{"formula": "α-cristobalite SiO2(101) with 4.9 NH2 per nm²", "case": "reaction N-H* + SiH2(NEt2)2 → N-SiH2(NEt2)* + HNEt2 (first ligand exchange), 1.63 nm² cell", "xc": "HSE06-D3(BJ)//r²SCAN+rVV10 with a ωB97M-V cluster correction", "remark": "not checked against measurements; the surface is metastable, as it has a lower form", "E_ads before reaction (negative = bound) [eV]": -0.96, "reaction energy after byproduct desorption, relative to the separated reactants [eV]": -0.47, "energy change on going from infinitely separated reactants to surface-bound products, before any desorb [eV]": -0.87, "energy of desorption of the volatile reaction product [eV]": 0.40}